When Fe4CoNiB4 [C2/m] is calculated with LDA (remark: doubtful: it includes the strain energy of another functional's geometry), the mixing energy relative to Fe2NiB2 and Fe2CoB2 in the Cmmm structure is 5.891 meV atom⁻¹.